{"formula": "hydrogenated amorphous silicon carbide (SiC:H) with 42% H (modelled as Si40C44H60)", "case": "reaction Si-C + NH3 → Si-NH2 + H-C of one molecule with one Si-C bond, at one 1.9 Å bond picked as typical, with the attacked Si bonded to 4 C, and the leaving C to 2 H and 2 Si at angles of 106°, 108° and 109° to the bond", "xc": "PBE0-D3(BJ) on r2SCAN+rVV10 geometries", "remark": "not checked against measurements; the glass is a bond-switching model", "E(pre-reaction complex) − E(empty glass) − E(free molecule) [eV]": -0.04}
{"formula": "MgSiO3 glass", "case": "reaction Si-O + HF → Si-F + H-O of one molecule with one Si-O bond, at one typical 1.7 Å bond of the attacked SiO4 unit, leaving O shared by 2 Si and 1 Mg, its other bonds at 110° and 111° to this one", "xc": "PBE0-D3(BJ) on r2SCAN+rVV10 geometries", "remark": "not checked against measurements; a learned potential made the glass; the search is unsure in glasses with a metal", "E(pre-reaction complex) − E(empty glass) − E(free molecule) [eV]": 1.37}
{"formula": "hydrogenated amorphous silicon carbonitride (SiCN:H) with 39% H (modelled as Si36N22C28H54)", "case": "reaction Si-H + H2S → Si-SH + H2 of one molecule with one Si-H bond, at one 1.5 Å bond picked for a low transition state, with the attacked Si bonded to 2 H, 1 N and 1 C, and the leaving H to 1 Si", "xc": "rev-vdW-DF2 on r2SCAN+rVV10 geometries", "remark": "not checked against measurements; the glass is a bond-switching model", "E(pre-reaction complex) − E(empty glass) − E(free molecule) [eV]": -0.44}
{"formula": "non-crystalline SiO2 with 1 mol of OH per 6 mol of Si (simulation cell Si36O75H6)", "case": "reaction Si-O + HCl → Si-Cl + H-O of one molecule with one Si-O bond, breaking one 1.61 Å bond, chosen for its low saddle-point energy, between an attacked Si with 4 O ligands and a leaving O linking 2 Si at an angle of 140°", "xc": "r2SCAN+rVV10", "remark": "not checked against measurements; the glass is a bond-switching model", "E(pre-reaction complex) − E(empty glass) − E(free molecule) [eV]": -0.48}